DFT results

DFT (r2SCAN) gives orthorhombic ordered Hf0.5Zr0.5Rh (space group Amm2) a ratio of absorption cross-section to particle volume for a small sphere suspended in water at wavelengths of 400 to 700 nm of 13 μm²/μm³ and a ratio of absorption cross-section to particle volume for a small sphere suspended in water at wavelengths of 700 to 1350 nm of 5.6 μm²/μm³.
hybrid DFT (HSE06) predicts that monoclinic Tl2NbBr4Cl2 (space group C2/m) has a theoretical smallest direct band-gap energy Eg,dir of 1.68 eV.
DFT (r2SCAN) gives tetragonal Y2MgCu3Ge4 (space group P-4m2) an interband imaginary permittivity ε″ at 3 eV of 16 and an interband imaginary permittivity ε″ at 5 eV of 8.9.
r²SCAN+U+rVV10 gives trigonal PbV2Cl6 (space group P-31m) a volume per atom of 24.6 Å^3/atom.
DFT (r2SCAN) predicts that PtCu5Zn6 (space group Immm) has a volume per atom of 12.8 Å^3/atom.
DFT (r2SCAN) predicts that monoclinic RuRhSi2 (space group Cm) has a perceptual lightness L* of 72, an a* of -1, a b* value of -4 and a C* value in CIELAB color space of 4.
DFT (r2SCAN) gives Hf2Ni3Cu2 (space group C2/m) an interband imaginary permittivity ε″ at 3 eV of 13 and an interband imaginary permittivity ε″ at 5 eV of 8.9.
DFT (r2SCAN) gives Zr2PdGe2 (space group P4/mbm) an electric field gradient (EFG) Vzz at zirconium nuclei of -3.48 ×10²¹ V/m², an electric field gradient asymmetry η at the zirconium nucleus of 0.46, a magnitude of the Zr quadrupole coupling constant of 14.8 MHz, a Zr NQR frequency ν_NQR (highest line) of 4.28 MHz, an electric field gradient (EFG) Vzz at palladium nuclei of -5.09 ×10²¹ V/m² and an electric field gradient asymmetry η at the palladium nucleus of 0.00.
DFT (r2SCAN) gives hexagonal TmHg3 (space group P6_3/mmc) a free-carrier plasma energy without interband screening of 5.68 eV, a lowest unscreened intraband plasma energy over electric-field directions of 5.53 eV, a first (lowest) plasmon energy of 9.36 eV, a plasmonic figure of merit −ε′/ε″ at 633 nm of 1.2, a total solar absorptance of an opaque surface of 26 % and a luminous transmittance of a 10 nm thick film of 30 %.
DFT (r2SCAN) gives tetragonal Sc3Au5 (space group P4/mmm) a DOS at the Fermi level of 0.45 per eV per atom.
DFT (r2SCAN) gives monoclinic K3Ac2CdO6 (space group C2/m) a volume per atom of 18.5 Å^3/atom.
DFT (r2SCAN) predicts that cubic W3Ir2N (space group P4_132) has a tungsten 5d density of states at the Fermi energy per eV per tungsten atom of 0.80, an iridium 5d density of states at the Fermi energy per eV per iridium atom of 0.78 and a nitrogen 2p density of states at the Fermi energy per eV per nitrogen atom of 0.14.
r²SCAN+U gives Sr3BiMnO6 (space group P21/c) a m* of holes at 13° from the normal to (100) of 4.1 m_0, a hole effective mass at 13 degrees from the crystallographic c direction of 4.7 m_0 and an effective mass of holes in the b direction of 5.7 m_0.
DFT (r2SCAN) predicts that monoclinic Ba8RhIn2 (space group C2/m) has a first-neighbor distance r(Ba–Rh) of 3.05 Å and a first-neighbor distance r(Ba–In) of 3.52 Å.
r²SCAN+rVV10 predicts that the 155Gd Mössbauer resonance in orthorhombic CsGdMnS3 (space group Cmcm) has a Gd IS (vs. SmPd3 source) of 0.51 mm/s, a Gd Mössbauer quadrupole coupling constant e²qQ of 3.56 mm/s, an electric field gradient (EFG) Vzz at gadolinium nuclei of 8.09 ×10²¹ V/m² and an electric field gradient asymmetry η at the gadolinium nucleus of 0.53.
DFT (r2SCAN) predicts that Cu3AuF8 (space group P-1) has a bulk/shear modulus ratio of 1.89, a longitudinal sound velocity vL of 2.85 km/s, a vt of 1.59 km/s, a Debye-averaged speed of sound of 1.77 km/s, a Debye temp. of 222 K and a theoretical minimum κL of 0.59 W/m·K.